Crystal & Space group & Functional & Average volume per atom [A^3/atom] \\
\hline
monoclinic C$_{5}$H$_{3}$Cl$_{2}$HgI$_{2}$P & C2/c & rVV10 & 20.7 \\
Ba3SrAu2O & C2/m & PBEsol & 30.6 \\